Within binary-encounter-Bethe (BEB) theory on G0W0 levels//ωB97X-D3(BJ), gaseous CrO2(OEt)2 (name: diethoxodioxochromium) (remark: not checked against measurements) is found to have a Maxwellian EII rate coefficient at kT_e = 2 eV of 2.6e-16 m³/s, a Maxwellian EII rate coefficient at kT_e = 3 eV of 2.7e-15 m³/s, a Maxwellian EII rate coefficient at kT_e = 5 eV of 2.1e-14 m³/s and a Maxwellian EII rate coefficient at kT_e = 10 eV of 1.2e-13 m³/s.
gaseous CH3CHF2 (name: 1,1-difluoroethane) was studied in binary-encounter-Bethe (BEB) theory on G0W0 levels//ωB97X-D3(BJ) (remark: not checked against measurements), where its Maxwellian EII rate coefficient at kT_e = 2 eV equals 2.9e-17 m³/s, its Maxwellian EII rate coefficient at kT_e = 3 eV equals 4.3e-16 m³/s, its Maxwellian EII rate coefficient at kT_e = 5 eV equals 4.5e-15 m³/s and its Maxwellian EII rate coefficient at kT_e = 10 eV equals 3.3e-14 m³/s.